DFT results

crystal & space group & system & observed & method & remark & result \\
\hline
Cr2V & Cmcm, #63 & - & - & r²SCAN-L & - & theoretical energy band gap 0.00 eV \\
monoclinic arsenic triselenide & - & Hg_{As} (site 1 of 2), 1 of 16 replaced & undoped As2Se3 (monoclinic, P21/c): optical gap 2.0 eV (single crystal, 10 K, direct-transition fit to absorption edge) & LDA & - & theoretical maximum bandgap in the neighbourhood of the Fermi energy 0.979 eV; theoretical electronic gap between occupied and empty levels 0.000 eV \\
Nb4N5 & I4/m, #87 & P_{N} (5-fold site), 1 of 20 replaced & - & r²SCAN+D3(BJ) & - & substitutional energy 3.09 eV \\
MoRu4Co & P-6m2 & (11-20) surface, 6.7 Å film & - & r²SCAN & - & mean NN distance 2.538 angstrom; film thickness measured between the outermost atomic centers 5.457 angstrom; minimum interatomic distance 2.392 angstrom \\
rock-salt PbTe & Fm-3m & Sn substituting for Pb, 1 in 16 & undoped PbTe (cubic, Fm-3m): band gap 0.31 eV (298 K) & PBEsol & - & theoretical maximum bandgap in the neighbourhood of the Fermi energy 0.423 eV; theoretical electronic gap between occupied and empty levels 0.423 eV \\
Al2CuNi & R3m, #160 & - & - & EAM (force field) & doubtful: it relaxed to a cell whose proportions differ from the given one's by over 8%; without LO-TO splitting & highest-frequency Γ mode without LO–TO splitting 299 cm⁻¹ \\
NiAl2 & - & (100) film, about 8 Å thick ({100} on the underlying tetragonal axes), with Ga for the outermost Al & - & PBEsol & - & WF 4.71 eV \\
Al5As2Sb3 & Cm, #8 & - & - & DD-PBE0 & - & theoretical maximum bandgap in the neighbourhood of the Fermi energy 1.520 eV; theoretical electronic gap between occupied and empty levels 1.520 eV \\
NiBa2O4 & I4/mmm, #139 & (001)-oriented surface, 6.4 Å slab & - & HISS & - & WF 4.46 eV \\
CuGa4AlTe8 & P-42m & - & - & CAM-B3LYP & - & theoretical maximum bandgap in the neighbourhood of the Fermi energy 3.444 eV; theoretical electronic gap between occupied and empty levels 3.444 eV \\
Zr4AsSe5 & C2/m & - & - & HSE12s & - & average DOS within approximately ±0.4 eV of the Fermi level 0.320 states/eV per atom \\
Ti2GeO6 & C2/c, #15 & - & - & PBEsol & - & frequency of the lowest Γ-point optical mode (negative values denote imaginary frequencies) 14.86 cm⁻¹ \\
Ga19Al2Cu3Ba6 & P1, #1 & two dopants in close proximity & - & r²SCAN & - & E_int of the pair (< 0 for attraction) 0.170 eV \\
W4TaTi3 & Cmm2, #35 & (100)-oriented surface, 7.9 Å slab & - & HISS & - & WF 3.79 eV \\
Cd5MgS2Te4 & P3m1, #156 & Sb_{Te} (site 3 of 4), 1 of 12 replaced & - & r²SCAN+D3(BJ)-ATM & doubtful: it includes the strain energy of another functional's geometry & substitutional energy 1.72 eV \\
MnBa3Sb2O6 & P-3m1, #164 & (10-10)-oriented surface, 15.0 Å slab & - & r²SCAN & - & WF 3.19 eV \\
LaScNiP2 & P63mc & (10-10) surface, 10.4 Å film & - & r²SCAN & - & surface energy σ 1.84 J/m^2 \\
BiPdBaSb & Cmcm, #63 & - & - & vdW-DF3-opt2 & doubtful: it includes the strain energy of another functional's geometry & heat of formation -0.75 eV/atom \\
Ag6InSb & P-6m2 & Mg substituting for Ag (site 1 of 2), 1 in 18 & - & PBEsol & - & average DOS within approximately ±0.4 eV of the Fermi level 0.296 states/eV per atom \\
strontium scandate (SrSc2O4) & Cmcm, #63 & Bi_{Sc}, 1 of 12 replaced & - & MS-PBEl & doubtful: it includes the strain energy of another functional's geometry & substitutional energy 6.71 eV \\
Zn3Ir3Mg2 & Amm2, #38 & - & - & MACE-MPA-0 (machine-learned potential) & - & incompressibility 140 GPa \\
Se2Te & C2 & - & - & r²SCAN+rVV10 & - & reflectance (589 nm) 48.81 %; real part of the complex refractive index at 589 nm 4.921; extinction coefficient κ (λ = 589 nm) 1.841; real part of the complex refractive index at 193 nm 1.560; extinction coefficient κ (λ = 193 nm) 1.324 \\
VMoW2O8 & Cmmm, #65 & (010)-oriented surface, 6.8 Å slab & - & PBEsol & - & average DOS within approximately ±0.2 eV of the Fermi level 0.421 states/eV per atom; spin polarisation in the vicinity of the Fermi level -10.01 %; maximum local spin moment 0.741 μB \\
RhRuBaP2 & I-4m2, #119 & - & - & r²SCAN+SOC & - & average DOS within approximately ±0.4 eV of the Fermi level 0.361 states/eV per atom \\
SnRuSc2 & P4/mmm, #123 & (110)-oriented surface, 4.5 Å slab & - & HSE03 & - & average DOS within approximately ±0.2 eV of the Fermi level 0.620 states/eV per atom \\
V4ZrHf & F-43m, #216 & Va_{Zr}⁰, 24 atoms per supercell & - & r²SCAN & - & average DOS within approximately ±0.4 eV of the Fermi level 1.413 states/eV per atom \\
TaCaAs2 & R-3m, #166 & Ba_{Ca}, 1 of 7 replaced & - & HSE12s & - & average DOS within approximately ±0.4 eV of the Fermi level 0.348 states/eV per atom \\
Pt2Pd4B & Fddd & neutral Pt vacancy, 28-atom cell, from the pure elements & - & PET-OMat-S (machine-learned potential) & - & defect formation energy 1.28 eV \\
Ag2LaMg & P6_3/mmc, #194 & Au_{Ag}, 1 of 16 replaced & - & r²SCAN+rVV10 & - & average DOS within approximately ±0.4 eV of the Fermi level 0.690 states/eV per atom \\
NbTa2O6 & P4_2/mnm, #136 & (001)-oriented surface, 13.0 Å slab & - & LDA & - & average DOS within approximately ±0.2 eV of the Fermi level 0.501 states/eV per atom \\
zinc telluride (ZnTe) & Pmmn, #59 & Cd_{Zn} (site 1 of 2), 1 of 12 replaced & - & MACE-MPA-0+D3(BJ) (machine-learned potential) & doubtful: it relaxed to a cell whose proportions differ from the given one's by over 8% & substitutional energy 0.08 eV \\
ytterbium(II) bromide (YbBr2) & Pbcn, #60 & - & - & r²SCAN & - & heat of formation -2.30 eV/atom \\